Calculated properties

Formula; Symmetry; Case; Theory; Remark; Vanadium-51 quadrupolar coupling CQ [MHz]
4H-SiC; P63mc; Mg on Si's site next to vanadium (V, which isn't a vacancy) on Si's site, 4H polytype, charge -2, spin 1/2, on the quasi-cubic site of Si and the quasi-cubic site of Si, about C1 symmetry, nucleus: V with 4 C at 1.85 to 2.01 Å, part of the defect and with the most spin; r2SCAN on HSE06 geometries; not checked against measurements; -3.87